First-principles data

band alignment in G0W0 (on r2SCAN's bands) run on Cs2PdBi2 (space group Cmcm), (010) surface (remark: about 0.3 eV less on a face of like energy) finished: E_CBM − E(H⁺/H₂) at pH 7 (G0W0, vacuum energy scale) = 2.18 eV
band alignment in G0W0 (on r2SCAN's bands) run on NaGaTe2 (space group #140), (110) surface (remark: about 1.6 eV less on a face of like energy) finished: E_CBM − E(H⁺/H₂) at pH 7 (G0W0, vacuum energy scale) = 0.54 eV
band alignment in G0W0 (on r2SCAN's bands) run on SrAu2Se2 (space group #141), (103) surface, against: water finished: E_CBM − E(H⁺/H₂) at pH 7 (G0W0, vacuum energy scale) = 0.78 eV, depth of the G₀W₀ valence band maximum below the water oxidation level at pH 7 = 0.81 eV, G0W0 limiting driving force for water splitting at pH 7 = 0.78 eV
band alignment in G0W0 (on r2SCAN's bands) run on BaSm2S4 (space group #62), (001) surface (remark: about 1.5 eV more on a face of like energy) finished: E_CBM − E(H⁺/H₂) at pH 7 (G0W0, vacuum energy scale) = 0.25 eV
band alignment in G0W0 (on r2SCAN's bands) run on TaSb3O8 (space group #7), (010) surface (remark: about 0.9 eV more on a face of like energy; a learned potential puts a cut that couldn't be used 0.23 J/m² lower) finished: E_CBM − E(H⁺/H₂) at pH 7 (G0W0, vacuum energy scale) = -0.06 eV, limiting overpotential available for splitting neutral water at the most stable facet from one-shot GW = -0.06 eV
band alignment in G0W0 (on r2SCAN's bands) run on Rb2CdSiSe4 (space group #121), (110) surface (remark: about 2.4 eV less on a face of like energy) finished: E_CBM − E(H⁺/H₂) at pH 7 (G0W0, vacuum energy scale) = 3.50 eV